Simulation summary

## diamond cubic Si, substitutional antimony impurity neighboring a nitrogen interstitial defect, charge +1, spin 1/2, about Cs symmetry, nucleus: Si with 4 Si at 2.36 to 2.37 Å, 9.54 Å from the atom with the most spin
DD-PBE0 on HSE06 geometries results
remark: sensitive to the k-mesh
Voronoi spin population of the atom: 0.011 electrons